{"formula": "Rb6BiAs", "sg": "P4/mmm", "case": "external pressure of 6 GPa", "xc": "GGA-PBE", "cell parameter a [Å]": 5.669, "lattice constant c [Å]": 8.125, "mass per unit volume [g/cm³]": 5.066, "mean nearest-neighbour (NN) spacing [Å]": 3.458, "shortest Rb–X distance (X in the first shell) [Å]": 3.427, "longest Rb bond length in the first coordination shell [Å]": 4.273}
{"formula": "Cd4Zn2S3Se3", "sg": "P3m1", "xc": "PET-OMAD-S+D3(BJ) (machine-learned potential)", "remark": "without LO-TO splitting", "highest phonon wavenumber at q = 0 (without LO–TO splitting) [1/cm]": 315}
{"formula": "LiCu4BiO4", "sg": "C2", "case": "-1% biaxial strain in the (001) plane", "xc": "GGA-PBEsol", "cell parameter a [Å]": 7.776, "unit-cell edge length b [Å]": 7.917, "lattice constant c [Å]": 5.551, "mass per unit volume [g/cm³]": 6.792, "mean nearest-neighbour (NN) spacing [Å]": 1.883, "shortest Li–X distance (X in the first shell) [Å]": 1.956}
{"formula": "rutile WO2", "sg": "P42/mnm", "xc": "DFT-LDA", "stiffness matrix element C33 [GPa]": 562.1, "stiffness matrix element C44 [GPa]": 160.3, "ν_VRH": 0.295}
{"formula": "ordered Cd0.5Zn0.5O", "sg": "Cm", "case": "(001) plane strained biaxially by +0.75%", "xc": "GLLB-SC", "calculated Eg (direct) [eV]": 1.313}
{"formula": "K2NaGaAs2", "sg": "Ibam", "xc": "GGA-PBEsol", "longest Na bond length in the first coordination shell [Å]": 3.448}
{"formula": "titanium(II) sulfide", "sg": "P63/mmc", "xc": "GGA-PBE", "density of states within about 0.2 eV of the Fermi energy [states/eV per atom]": 0.621}
{"formula": "Zr2CN", "sg": "R-3m", "xc": "DFT-LDA", "density of states within about 0.2 eV of the Fermi energy [states/eV per atom]": 0.254, "⟨vF⟩ [10⁵ m/s]": 8.295}
{"formula": "ordered Ga0.5Al0.5As", "sg": "Cm", "case": "ε_[100] = -1.6%, uniaxial", "xc": "MACE-MPA-0+D3(BJ) (machine-learned potential)", "strain-induced change in total energy [meV/atom]": 2.157, "uniaxial stress σ (positive in tension) [GPa]": -1.883}
{"formula": "MgZrO3", "sg": "P4mm", "xc": "optB88-vdW", "remark": "doubtful", "hole eff. mass (directional harmonic avg.) [m0]": 1.562}
{"formula": "PbSi5C6", "sg": "P3m1", "xc": "HSE06@PBE", "calculated energy gap [eV]": 0.94}
{"formula": "TaMoSSe3", "sg": "P3m1", "case": "(0001) plane strained biaxially by +0.5%", "xc": "PBE+D3(BJ)", "cell parameter a [Å]": 3.339, "lattice constant c [Å]": 12.47, "mass per unit volume [g/cm³]": 7.527, "mean nearest-neighbour (NN) spacing [Å]": 2.522, "shortest Ta–X distance (X in the first shell) [Å]": 2.460, "longest Ta bond length in the first coordination shell [Å]": 2.592}